Simulation summary

formula & system & method & remark & result \\
\hline
F-43m CuCl(110) on F-43m BeSe(110) & - & r²SCAN+rVV10 & - & work of separation 0.89 J m-2; distance between the closest film and substrate atoms 2.09 Å; interface dipole energy -0.61 eV \\
AlGaAs$_2$(100) [P$\bar{4}$m2] [zincblende (110)]/CuAlSe$_2$(110) [I$\bar{4}$2d] heterostructure & - & r²SCAN+rVV10 & not checked against measurements & valence band offset (AlGaAs$_2$ relative to CuAlSe$_2$) 0.12 eV; conduction band offset (AlGaAs$_2$ relative to CuAlSe$_2$) -0.03 eV \\
PdS(110) [P4$_2$/m]/RuSi(110) [P2$_1$3] heterostructure & - & r²SCAN+rVV10 with HSE06 band edges & - & valence band offset (PdS relative to RuSi) -0.71 eV; conduction band offset (PdS relative to RuSi) -0.53 eV \\
film of Ag$_2$GeS$_3$(110) [Cmc2$_1$] on BaZrN$_2$(001) [P4/nmm] & - & r²SCAN+rVV10 & - & work of separation 0.63 J m-2; shortest nearest-neighbor distance across the interface 3.05 Å; interface dipole potential 3.03 eV \\
AlInP$_2$(112) [P$\bar{4}$m2] [zincblende (110)]/CdSnP$_2$(110) [I$\bar{4}$2d] heterostructure, coincidence cell 3 & - & HSE & not checked against measurements & valence band offset (AlInP$_2$ relative to CdSnP$_2$) -0.35 eV; conduction band offset (AlInP$_2$ relative to CdSnP$_2$) 0.63 eV \\
crystalline HfNb/amorphous HfO$_2$ interface & - & r²SCAN with HSE06 band edges & a learned potential made the glass; doubtful & p-type Schottky barrier height 4.25 eV \\
monolayer PdS2 on NbSe2 & - & r²SCAN+rVV10 & - & ideal work of separation (unrelaxed) 0.292 J m-2; interfacial spacing 3.139 Å; contact work function 5.776 eV; vacuum level with the sheet relative to that without it -0.272 eV \\
Al0.8125Ga0.1875P/AlAs0.1875P0.8125 on GaP(001) & - & HSE06 + SOC & - & conduction band offset (AlAs$_{0.1875}$P$_{0.8125}$ relative to Al$_{0.8125}$Ga$_{0.1875}$P) -0.118 eV; valence band offset (Al$_{0.8125}$Ga$_{0.1875}$P relative to AlAs$_{0.1875}$P$_{0.8125}$) -0.061 eV; calculated band gap of Al$_{0.8125}$Ga$_{0.1875}$P 2.208 eV; calculated band gap of AlAs$_{0.1875}$P$_{0.8125}$ 2.029 eV \\
RhTe on ZnO(0001) & - & r²SCAN & - & areal energy density of the interface 0.96 J m-2 \\
Pd$_2$Si on top of GaAs(110) & - & r²SCAN & - & areal energy density of the interface 1.03 J m-2 \\
Cu$_3$Hf/amorphous ZrO$_2$ interface & - & r²SCAN & a learned potential made the glass & separated-electrode WF 3.877 eV; work of separation W$_{sep}$ without relaxation 2.524 J m-2 \\
NbRh on top of Si(111) & - & r²SCAN & - & areal energy density of the interface -0.55 J m-2 \\
AlAs0.5625P0.4375/Ge on Ge(110) & - & HSE06 + SOC & this method failed a lab check: barrier for electrons & conduction band offset (Ge relative to AlAs$_{0.5625}$P$_{0.4375}$) 0.124 eV \\
Pm-3m VTc(110) on I-42d CdSnP2(110) & - & r²SCAN+rVV10 & - & shortest nearest-neighbor distance across the interface 2.31 Å; interface dipole potential 0.61 eV \\
In$_{0.125}$Al$_{0.875}$N/Al$_{0.0625}$Ga$_{0.9375}$N heterojunction, pseudomorphic on ZnO(0001) & - & HSE06 + SOC & this method failed a lab check: barrier for holes & valence band offset (In$_{0.125}$Al$_{0.875}$N relative to Al$_{0.0625}$Ga$_{0.9375}$N) -0.393 eV \\
Al$_{0.5}$Ga$_{0.5}$N/GaN heterojunction, pseudomorphic on GaN(10$\bar{1}$0) & - & HSE06 + SOC & - & conduction band offset (GaN relative to Al$_{0.5}$Ga$_{0.5}$N) -0.504 eV; calculated band gap of Al$_{0.5}$Ga$_{0.5}$N 3.979 eV; calculated band gap of GaN 3.222 eV \\
YSb on Ge(111) & - & r²SCAN & - & areal energy density of the interface 0.47 J m-2 \\
film of Ti$_2$GaC(0001) [P6$_3$/mmc] on AlN(0001)A [P6$_3$mc] & - & r²SCAN+rVV10 & this method failed a lab check: work of separation & work of separation 4.61 J m-2 \\
Si in place of Ga at the interface of Pt(001) on GaAs(001) & 1.56×10¹⁴ per cm² & HSE & a lone dopant may differ; an idealized interface; the same calculation in r2SCAN failed its lab check on Si and Ge & Schottky barrier height for electrons, φ$_{Bn}$ 0.78 eV; p-type SBH 0.57 eV \\
GaAs$_{0.0625}$Sb$_{0.9375}$/AlSb heterojunction, pseudomorphic on InAs(110) & - & HSE06 + SOC & - & conduction band offset (AlSb relative to GaAs$_{0.0625}$Sb$_{0.9375}$) 0.441 eV; valence band offset (GaAs$_{0.0625}$Sb$_{0.9375}$ relative to AlSb) 0.377 eV; calculated band gap of GaAs$_{0.0625}$Sb$_{0.9375}$ 0.544 eV; calculated band gap of AlSb 1.362 eV \\
Pnma Cr3C2(001) on Cmc21 Rb2Se3(010) & - & r²SCAN+rVV10 & - & shortest nearest-neighbor distance across the interface 2.37 Å; interface dipole potential 2.29 eV \\
P4132 Nb3Al2C(110) on Pm-3m Ca3SnO(110) & - & r²SCAN+rVV10 & - & shortest nearest-neighbor distance across the interface 2.66 Å; interface dipole potential 2.11 eV \\
Fd-3m La2Hf2O7(110) on P-4m2 Si3Ge(112) [diamond structure (110)] & - & r²SCAN+rVV10 & - & work of separation 1.34 J m-2; shortest nearest-neighbor distance across the interface 1.72 Å; interface dipole potential -1.97 eV \\
Pb(111)/Ta-terminated tungsten carbide-type TaN(10$\bar{1}$1) & - & r²SCAN+rVV10 & - & work of separation 2.23 J m-2; min(W$_{sep}$, 2γ_metal) 0.93 J m-2; wetting angle θ 0 °; interfacial separation 2.56 Å \\
P-3m1 BaMg2Sb2(10-11) on Pmn21 Te2SO7(010) & - & r²SCAN+rVV10 & - & work of separation 0.30 J m-2; shortest nearest-neighbor distance across the interface 2.05 Å; interface dipole potential -1.03 eV \\
Zn$_{0.125}$Cd$_{0.1875}$Mg$_{0.6875}$Se/AlP$_{0.4375}$Sb$_{0.5625}$ heterojunction, pseudomorphic on InP(110) & - & HSE06 + SOC & this method failed a lab check: barrier for electrons & conduction band offset (AlP$_{0.4375}$Sb$_{0.5625}$ relative to Zn$_{0.125}$Cd$_{0.1875}$Mg$_{0.6875}$Se) 0.315 eV \\
NiSb on 3C-SiC(001) & - & r²SCAN with HSE06 band edges & this method failed its lab check & n-type Schottky barrier height 0.68 eV; p-type Schottky barrier height 1.55 eV \\
β-Al$_{0.75}$Ga$_{1.25}$O$_3$/β-Al$_{0.5}$In$_{0.25}$Ga$_{1.25}$O$_3$ heterojunction, pseudomorphic on β-Al$_{0.5}$In$_{0.25}$Ga$_{1.25}$O$_3$(001) & - & a dielectric-dependent hybrid + SOC & this method failed a lab check: barrier for holes & valence band offset (β-Al$_{0.75}$Ga$_{1.25}$O$_3$ relative to β-Al$_{0.5}$In$_{0.25}$Ga$_{1.25}$O$_3$) -0.088 eV \\
film of VB(010) [Cmcm] on RuAl(100) [Pm$\bar{3}$m] & - & r²SCAN+rVV10 & - & work of separation 8.95 J m-2; shortest nearest-neighbor distance across the interface 2.27 Å; work function of VB minus that of RuAl -0.25 eV \\
CoSi$_2$(001) contact to Si(001) with a seven-fold interface and boron substituted for silicon there & 2D concentration of 1.69×10¹⁴ atoms per cm² & HSE & another sort of site lies lower; the contact is strongly strained; an idealized interface; the same calculation in r2SCAN failed its lab check & energy change on moving the impurity from the main interface site to a substitutional site in the silicon interior 0.48 eV; dopant energy on the Si lattice site in the third Si atomic layer from the interface, relative to the primary interface site 0.02 eV; site energy when replacing a host atom in the second silicon atomic layer, with the main interface site taken as zero 0.00 eV; energy difference (Co site in the 3rd atomic plane of CoSi$_2$ minus main interface site) -0.89 eV; substitutional impurity energy on the silicon site in the bulk region of CoSi$_2$, referenced to the principal interface site 1.21 eV \\
P42/nmc Zn3P2(101) on R-3m GaGeTe(0001) & - & r²SCAN+rVV10 & - & work of separation 0.39 J m-2; shortest nearest-neighbor distance across the interface 2.80 Å; interface dipole potential 0.71 eV \\
crystalline NbZrN2 on amorphous HfO2 with 7 O/nm² between them & - & r²SCAN & a learned potential made the glass & separated-electrode WF 5.088 eV \\